First-principles data

Compound  Symmetry  System  Theory  Result
CrNW  P4/nmm, tetragonal  +2% [110] uniaxial strain, lateral dimensions fixed  PBEsol  density of states within about 0.2 eV of the Fermi energy 0.519 states/eV per atom; E(ε) − E(0) 8.651 meV per atom; axial stress under uniaxial loading (tensile positive) 13.25 GPa
Ag5O6Pb2  P-31m, trigonal  -  revPBE  density of states within about 0.4 eV of the Fermi energy 0.114 states/eV per atom